Al1 Nb3 Ta2 (Cmmm, #65) by DFT (r2SCAN) => B_0 176 GPa
Ag2 Ca1 Te2 (P-3m1, #164) by r2SCAN+rVV10 => B_0 50 GPa
Ba1 Ca1 Ge1 O4 (P21/m, #11) by DFT (r2SCAN) => B_0 64 GPa
Cs1 S4 Si1 Sm1 (P212121, #19) by r2SCAN+rVV10 => B_0 27 GPa
Ge2 Sc3 Zn4 (P-62m, #189) by DFT (r2SCAN) => B_0 98 GPa
Al4 Co2 Ni1 Rh1 (R-3m, #166) by DFT (r2SCAN) => B_0 176 GPa
Sc2Pt9In (P4/mmm) by DFT (r2SCAN) => B_0 219 GPa
LiLuF4 (I41/a) by DFT (r2SCAN) => B_0 93 GPa; vs experimental value: bulk modulus 85 GPa (tetragonal I4_1/a, Birch-Murnaghan fit to experimental P-V data)
Ag3 As2 K3 (R-3m, #166) by r2SCAN+rVV10 => B_0 29 GPa
Au1 Co1 F6 (P-1, #2) by r2SCAN+U+rVV10 => B_0 34 GPa
F6 Mg1 V1 (P-1, #2) by r2SCAN+U => B_0 22 GPa
Y2Pt2Sn (P4/mbm) by DFT (r2SCAN) => B_0 110 GPa
orthorhombic AgSCN by DFT (r2SCAN) => B_0 19 GPa
L21 TmPd2In by DFT (r2SCAN) => B_0 121 GPa
Ta (Im-3m) by DFT (r2SCAN) => B_0 204 GPa; vs experimental value: bulk modulus 192 GPa (bcc, Vinet fit, Ar pressure medium, high-pressure XRD)
Ba3 O9 Sr1 Te2 (P-3m1, #164) by DFT (r2SCAN) => B_0 104 GPa
BaBiNbO6 (P-31c) by DFT (r2SCAN) => B_0 81 GPa
BaZnAs2 (I4/mmm) by r2SCAN+rVV10 => B_0 56 GPa
ZrPtAl (P-62c) by DFT (r2SCAN) => B_0 166 GPa
La2Y2In (R-3m) by DFT (r2SCAN) => B_0 37 GPa
C4 O1 Zr5 (Immm, #71) by DFT (r2SCAN) => B_0 224 GPa
TiPd6Zn5 (P2/m) by DFT (r2SCAN) => B_0 163 GPa
Ag1 Ir1 S2 (P21/m, #11) by DFT (r2SCAN) => B_0 109 GPa
Ga1 S5 Sc1 Sr2 (Cmc21, #36) by DFT (r2SCAN) => B_0 52 GPa
Ca5 Zn2 (C2/c, #15) by DFT (r2SCAN) => B_0 24 GPa
LaZnGa2Al (I-4m2) by DFT (r2SCAN) => B_0 79 GPa
gamma-Li3VO4 by DFT (r2SCAN) => B_0 67 GPa
TaNi2Al5 (I4/mmm) by DFT (r2SCAN) => B_0 154 GPa
LaPdSbO6 (P-31c) by DFT (r2SCAN) => B_0 147 GPa
C4 Ca1 Cr4 (I4/m, #87) by DFT (r2SCAN) => B_0 188 GPa
La2 Pt6 Zn1 (P-3m1, #164) by DFT (r2SCAN) => B_0 150 GPa
C6H6AgLiN4 (P21/c) by r2SCAN+rVV10 => B_0 12 GPa